TiTaSb (100) surface (I4/mmm), d_slab = 6.0 Å by hybrid DFT (HSE06) (remark: doubtful: it includes the strain energy of another functional's geometry) => surface energy 1.84 J/m2